Formula, Space group, Functional, Remark, Result
AlRuReW, F-43m, r2SCAN, -, density ρ 14.32 g/cm3; ΔE vs. competing phases 60 meV atom⁻¹; E_coh 6.68 eV atom⁻¹; density of states at the Fermi level 0.17 per eV per atom
GaCsO2, Fd-3m, r2SCAN, without LO-TO splitting, highest Γ-point phonon frequency 898 cm⁻¹
Ge2I3Br, R-3m, r²SCAN+rVV10, -, density ρ 4.88 g/cm3; ΔE vs. competing phases 12 meV atom⁻¹; E_coh 2.69 eV atom⁻¹
FeCaAsH, P4/nmm, HSE06, -, computed energy gap 0.8 eV
Ga5FeSc, P4/mmm, r2SCAN, -, largest atom-resolved magnetic moment 1.98 μB; saturation magnetization 0.00 T; abs(P(E_F)) 0.0 %; magnetic energy difference ΔE = E_other − E_FM (lowest-energy other order) -202 meV per magnetic atom
NbBa2N3, C2/c, r²SCAN+rVV10, -, ΔH_f -1.3 eV atom⁻¹
KTlO, C2/m, r2SCAN, -, DOS effective mass of electrons m_de 0.66 m₀; effective electron mass m_n* in the direction of lowest mass 0.35 m₀; maximum directional electron effective mass 0.51 m₀; vertical energy gap from the conduction band edge to the next band up 2.02 eV; hole DOS mass 2.77 m₀; lowest hole effective mass in any crystal direction 1.05 m₀
InAl3B4O12, R32, HSE06, -, computed energy gap 4.9 eV
La2NCl, R-3m, r²SCAN+rVV10, -, density ρ 6.27 g/cm3; ΔE vs. competing phases -49 meV atom⁻¹; E_coh 5.57 eV atom⁻¹; density of states at the Fermi level 0.25 per eV per atom
Na2LiB3O6, C2/c, r2SCAN, -, magnetic moment 0.0 μ_B/atom
high-temperature BaGeO3, -, r²SCAN+rVV10, -, ΔH_f -2.5 eV atom⁻¹
RhF3, R-3c, Slack's formula on r²SCAN's elastic constants, -, Slack-model lattice thermal conductivity κ_L at room temperature 5.0 W/m·K